Calculations on ZrFeP (P-62m) (j: 0.41, double counting: fixed, bands: pbesol, kelvin: 600) with PBEsol+DMFT at 600 K with J = 0.41 eV and a fixed double counting yield a magnetic ions' share of the states at the poorer edge of the gap by DMFT, taken as 0 if there is no gap or a wide band sets it of 0.00 %.
Calculations on KPdSb₂ (R3m) with r²SCAN+DMFT at 600 K with a fixed double counting yield a magnetic ions' share of the states at the poorer edge of the gap by DMFT, taken as 0 if there is no gap or a wide band sets it of 0.00 %.